Computed values

Ta(CH3OH)(CH3O)4N* on the N-terminated ε-TaN(10-11) surface
functional: rev-vdW-DF2
remark: this method missed its lab check; some starts fell apart, so it may be short-lived
E_form (ref. Ta(s), CH4(g), H2O(g), NH3(g), H2(g)): -2.63 eV

indium(III) phosphide (InP), Pt at the In position, charge +1, spin 1, about Cs symmetry, nucleus: P with 1 Pt at 2.32 Å and 3 In at 2.61 to 2.64 Å, 2.32 Å from the atom with the most spin
functional: DD-PBE0 on HSE06 geometries
remark: the ground state is unsure
integrated spin magnetization in the atom's Voronoi volume: 0.104 electrons

hexagonal La2O3 (space group P-3m1), F on O's site next to N on O's site, charge 0, on the O site with 6 La at 2.73 Å and the O site with 4 La at 2.37 to 2.45 Å, atom: O with 4 La at 2.31 to 2.46 Å, 4.9 Å from the defect
functional: r2SCAN ΔSCF
remark: such values missed their lab check
O 1s binding energy shift with respect to the corresponding site in the pristine bulk: 0.12 eV
O 1s core-level shift with respect to the site-averaged pristine bulk value: 0.25 eV
O 1s BE shift due to initial-state effects, relative to the same lattice site in the pristine bulk: 0.09 eV
final-state contribution to the O 1s core-level shift relative to the same site in the perfect crystal: 0.03 eV

bare Cu(111) surface, F atom (bonded to S; F-S 1.57 Å; one of 2 alike) of intact adsorbed SF4, adsorbed at an areal density of 1.14/nm²
functional: r2SCAN ΔSCF on r2SCAN+rVV10 geometries
remark: not checked against measurements
ΔEB(F 1s) + Φ(adsorbate-free surface), relative to gaseous SF4 F bonded to S at 1.56 Å: -3.71 eV
initial-state part of the F 1s shift (relative to F bonded to S in gaseous SF4, F-S 1.56 Å, after adding the adsorbate-free surface's work function): -0.17 eV
final-state (screening) part of the F 1s shift (relative to F bonded to S in gaseous SF4, F-S 1.56 Å, after adding the adsorbate-free surface's work function): -3.54 eV

beta-silicon nitride (space group P6_3/m), Ir interstitial defect, charge 0, spin 1/2, about C1 symmetry, nucleus: Si with 4 N at 1.72 to 1.77 Å, 2.69 Å from the atom with the most spin
functional: hybrid DFT (HSE06)
remark: the isotropic part lacks core polarization
²⁹Si A-tensor principal component of least magnitude: 1.56 MHz
median-magnitude eigenvalue of A(²⁹Si): 2.28 MHz
²⁹Si principal hyperfine coupling constant of largest magnitude: 2.74 MHz

4H-silicon carbide, Sn at the C position, 4H host, defect with net charge +2 on the hexagonal carbon lattice site
functional: PBEsol (partly with r2SCAN force constants) + T-matrix
remark: not checked against measurements; the defect's scattering is probably a little low; a charged defect's resonance can depend on the cell's size; rough, as its electronic state depends on the k-points; the force constants are rough; sensitive to a small gap between the defect's levels
lowest resonance frequency in phonon scattering from the phase shifts, including broad resonances: 2.6 THz

non-crystalline In-Zn oxide of metal composition In:Zn = 1:2, O atom (neighbours Zn at 1.96 Å (which has 4 O), In at 2.15 Å (5 O), In at 2.15 Å (4 O), Zn at 2.21 Å (5 O); 2.2 Å from the defect) at an O vacancy (charge +2; the missing O was bonded to 1 In and 3 Zn; nearest metals Zn at 2.0 Å, Zn at 2.1 Å, Zn at 2.5 Å, In at 2.8 Å and In at 2.9 Å)
functional: LAK with a full core hole on r2SCAN geometries
remark: such values missed their lab check; a learned potential made the glass; includes a lasting rearrangement of the glass
O K-edge XAS onset shift vs. the same atom in the defect-free structure: 0.28 eV
change in oxygen K-edge X-ray absorption centroid energy from that of the same atom without the defect: -0.19 eV

clean (10-10) facet of AlN, ordered monolayer of the thiol C6H6S (R-SH → RS* + H*, R = phenyl, H* on a surface anion), 2.59 × 10¹⁴ molecules/cm², 2 per cell
functional: rev-vdW-DF2
remark: this kind of calculation missed its lab check; such tilts were far too large
mean θ_tilt (tail axis to surface normal): 75.5 degrees